Calculated properties

Crystal, Space group, Method, Remark, Result
Ti2VN3, I4/mmm, PET-OMat-S (machine-learned potential), -, C44 118.4 GPa; Hill-averaged Poisson ratio 0.255; longitudinal wave velocity of the polycrystalline aggregate 9.107 km/s; shear sound speed (polycrystalline) 5.221 km/s; Debye temperature Θ_D from the average sound velocity 819.4 K
NbGe2 (niobium germanide), "P6_222, hexagonal", PET-MAD-S 1.6 (machine-learned potential), -, C44 118.7 GPa
Nb5VN6 (niobium vanadium nitride), "P-6, hexagonal", MACE-MPA-0 (machine-learned potential), -, C44 69.37 GPa; maximum zone-centre vibrational frequency of the computational cell 593.2 cm⁻¹; Hill-averaged Poisson ratio 0.358; longitudinal wave velocity of the polycrystalline aggregate 7.139 km/s; shear sound speed (polycrystalline) 3.356 km/s; Debye temperature Θ_D from the average sound velocity 502.3 K
TiMoFe2 intermetallic, "P4/mmm, tetragonal", PET-OMat-S (machine-learned potential), -, C44 105.0 GPa; Hill-averaged Poisson ratio 0.307; longitudinal wave velocity of the polycrystalline aggregate 6.157 km/s; shear sound speed (polycrystalline) 3.247 km/s; Debye temperature Θ_D from the average sound velocity 461.1 K
CdHgSTe, "P3m1, trigonal", PBEsol, doubtful, C44 11.40 GPa; Hill-averaged Poisson ratio 0.378; longitudinal wave velocity of the polycrystalline aggregate 3.139 km/s; shear sound speed (polycrystalline) 1.388 km/s; Debye temperature Θ_D from the average sound velocity 151.1 K
Na2TaNbO6 (sodium tantalum niobium oxide), "P4/mmm, tetragonal", PBEsol, -, C44 77.64 GPa; maximum zone-centre vibrational frequency of the computational cell 921.6 cm⁻¹; Hill-averaged Poisson ratio 0.264; longitudinal wave velocity of the polycrystalline aggregate 7.895 km/s; shear sound speed (polycrystalline) 4.470 km/s; Debye temperature Θ_D from the average sound velocity 641.3 K
ThRhAl intermetallic, "P-62m, hexagonal", SevenNet-0 (machine-learned potential), -, C44 18.77 GPa; Hill-averaged Poisson ratio 0.433; longitudinal wave velocity of the polycrystalline aggregate 3.852 km/s; shear sound speed (polycrystalline) 1.324 km/s; Debye temperature Θ_D from the average sound velocity 163.1 K
MgHfO3, R-3, PBE, -, C44 66.93 GPa; Hill-averaged Poisson ratio 0.285; longitudinal wave velocity of the polycrystalline aggregate 5.925 km/s; shear sound speed (polycrystalline) 3.251 km/s; Debye temperature Θ_D from the average sound velocity 475.4 K